compound, space group, case, method, DOS near EF (about ±0.4 eV) [states/eV per atom]
HfZrZnN, Amm2, 1 + 1 superlattice, HSE06, 0.329